DFT results

1. Br-covered Cu(111) at a coverage of 6.1 Br atoms/nm², starting from the clean surface, reaction HBr(g) → Br(surface) + 1/2 H2(g), surface unit cell of 0.66 nm²: r²SCAN+rVV10 (remark: this method missed its lab check) mean reaction energy (from zero up to this coverage) -1.70 eV
2. monolayer MoS2, after adsorbing 1.4 H per nm², reaction 1/2 H2(g) → H(surface), 1.40 nm² cell: RPBE//r²SCAN+rVV10 (remark: not checked against measurements) mean reaction energy (from zero up to this coverage) 1.59 eV